reaction Ru(dmbd)(CO)3(g) + 4 chd(g) → Ru(s) + 2/3 dmbd(g) + 14/3 C6H6(g) + 1/3 CH3CCH(g) + 3 H2O(g), chd: 1,3-cyclohexadiene, dmbd: 2,3-dimethylbutadiene
functional: CCSD(T) with measured sublimation enthalpies
298 K reaction enthalpy: -2.00 eV

orthorhombic NaSi6 (space group Cmcm), r²SCAN geometry, a < b < c setting
functional: DFT-r2SCAN
G/A (ballistic) across (001): 0.276 ×10¹⁵ S/m²
G/A (ballistic) across (100): 0.453 ×10¹⁵ S/m²
G/A (ballistic) across (010): 0.170 ×10¹⁵ S/m²
G/A (ballistic) across (110): 0.432 ×10¹⁵ S/m²
G/A (ballistic) across (101): 0.444 ×10¹⁵ S/m²
G/A (ballistic) across (011): 0.212 ×10¹⁵ S/m²

cubic scandium trialuminide (Al3Sc) (space group Pm-3m), Sc substituting for Al at the (111) superlattice intrinsic stacking fault (SISF), fault vector 1/3[-1-12]
functional: DFT-r2SCAN
net atomic charge of Sc from Bader analysis, site nearest the fault plane: 1.20 e
nearest-neighbour distance of Sc at the site closest to the fault plane: 2.861 Å
Q_Bader(Sc), far from the fault: 1.21 e
Sc nearest-neighbour distance far from the fault plane: 2.905 Å
ΔV_rel at a site remote from the fault plane: 11.5 Å³

hydroxylated rutile SnO2(110) with 4.7 terminal and 4.7 bridging OH groups per nm², reaction OH* + CF3COOH → O2CCF3* + H2O (surface group's replacement), surface cell area 1.29 nm²
functional: transition-state theory on HSE06-D3(BJ)//r²SCAN+rVV10
remark: not checked against measurements; sensitive to the slab's thickness
log10 of the rate coefficient in s⁻¹ for crossing the barrier out of the adsorbed state at 300 °C: 3.4
log10 of the rate coefficient in s⁻¹ for crossing the barrier out of the adsorbed state at 400 °C: 4.7

non-crystalline In-Ga oxide of metal composition In:Ga = 1:1, In atom (neighbours O at 2.10, 2.12, 2.23, 2.23, 2.24, 2.40 and 2.60 Å; nearest metal Ga at 3.00 Å; 4.77 Å from the defect) at an O vacancy (charge +1; the missing O was bonded to 3 In and 1 Ga; nearest metals Ga at 2.1 Å, In at 2.1 Å, In at 2.3 Å, In at 2.5 Å and Ga at 3.3 Å)
functional: DFT-r2SCAN
remark: a learned potential made the glass; this form is never the stable one in HSE06
spin-up minus spin-down s-electron count in the atomic PAW sphere: 0.004 electrons
l = 1 projected spin population in the atom's PAW augmentation sphere: 0.002 electrons
spin-up minus spin-down d occupation in the atom's PAW sphere: 0.000 electrons

α-cristobalite SiO2(101) surface with 2.4 OSi(CH3)3 and 2.4 OH groups per nm², surface C atom (bonded to 3 H, and to C of the adsorbate; 0.1 Å below the adsorbate-free surface's top heavy atom) beside reacted MeCHO (turned into C3H7O (with CH3 from the slab, on Si)), surface coverage 0.61 nm⁻²
functional: r²SCAN ΔSCF on r²SCAN+rVV10 geometries
remark: its lab check passed, but had no case like this; one of several forms of this termination; other products may be lower
binding energy Eb of the carbon 1s level with respect to the vacuum level of the surface without adsorbates (calibrated to one measured line): 289.68 eV

SiF2I on the mixed cobalt/silicon-terminated CoSi2 (110) surface
functional: r²SCAN+rVV10//rev-vdW-DF2
remark: the same calculation in rev-vdW-DF2 missed its lab check; some starts fell apart, so it may be short-lived
E_f (vs. HF(g), SiH4(g), HI(g), H2(g)): -4.94 eV

gas-phase dissociative ionization e⁻ + SiMe3(SMe) → SiMe2(SMe) + CH3⁺ + 2 e⁻
functional: CCSD(T)//ωB97X-D3(BJ)
remark: not checked against measurements
minimum energy thermochemically required for the reaction at 0 K: 13.66 eV